formula & space group & theory & shear elastic modulus [GPa] & Young's modulus [GPa] \\
\hline
Sr12Ge3SiO8 & P42/nmc & r²SCAN & 36 & 89 \\